Mg8LaSb6 in R-3, (11-20) surface, film thickness 8.1 Å
functional: r²SCAN+SOC
computed energy band gap: 0.00 eV

Y2GaSi2 in Immm, (100) surface, 4.0 Å film
functional: SCAN+rVV10
computed energy band gap: 0.00 eV